beta-zinc tetraborate, (110) facet | r²SCAN | E_surf 0.63 J/m^2
copper technetium oxide (CuTcO4) (No. 215), (211) facet | r2SCAN+U+rVV10 | E_surf 0.50 J/m^2
copper zinc titanium nitride (CuZnTi4N3) (No. 8), (001) facet | r²SCAN | E_surf 1.20 J/m^2
TiSi17N24 (Pm), (100) surface | r²SCAN | E_surf 2.26 J/m^2
B-divanadium pentoxide (No. 15), (001) facet | r2SCAN+U+rVV10 | E_surf 0.61 J/m^2
beryllium cobalt aluminum oxide (Be2Co4Al2O11) (No. 15), (001) facet, no spin | PBEsol | E_surf 1.62 J/m^2
LuZr2TaPbC3 (No. 166), (0001) facet | r²SCAN | E_surf 1.38 J/m^2
sodium zinc selenide (Na4Zn3Se5) (No. 62), (102) facet | r²SCAN (remark: perhaps lowered by a distortion) | E_surf 0.39 J/m^2
intermetallic ScFeGa5 (No. 123), (113) facet | r²SCAN | E_surf 1.25 J/m^2
yttrium bismuth oxide (Y3BiO6) (No. 206), (111) facet | r²SCAN | E_surf 0.81 J/m^2
lead metaborate (No. 13), (10-1) facet | r²SCAN | E_surf 0.13 J/m^2
Zr4N5H (I4), (110) surface | r²SCAN | E_surf 1.70 J/m^2
CoAs (Pnma), (210) surface | r²SCAN | E_surf 1.05 J/m^2
antimony(III) azide (No. 148), (20-25) facet | r2SCAN+rVV10 | E_surf 0.20 J/m^2
cesium bismuth oxide (Cs3BiO) (No. 8), (001) facet | r2SCAN+rVV10 | E_surf 0.21 J/m^2
AgPbZn2(AsO4)3 (No. 15), (010) facet | r²SCAN | E_surf 0.61 J/m^2
Ba4LaSbSe4 (I4/m), (310) surface | r2SCAN+rVV10 | E_surf 0.46 J/m^2
CuNbO3 (C2/m), (11-1) surface | r2SCAN+U | E_surf 0.51 J/m^2
copper molybdenum oxide (Cu2Mo4O13) (No. 13), (10-2) facet | r²SCAN (remark: may be polar) | E_surf 0.31 J/m^2
magnesium metasilicate (No. 12), (100) facet | PBEsol | E_surf 0.24 J/m^2
Cd30SnSe21S11 (No. 8), (010) facet | r2SCAN+rVV10 (remark: perhaps lowered by a distortion) | E_surf 0.72 J/m^2
Cd4PoSe3 (No. 121), (103) facet | r²SCAN | E_surf 0.42 J/m^2
NaMgAl13Te20 (P1), (10-1) surface | r2SCAN+rVV10 (remark: may be polar) | E_surf 0.32 J/m^2
lutetium nickel silicide (LuNiSi2) (No. 63), (131) facet, no spin | r²SCAN | E_surf 1.46 J/m^2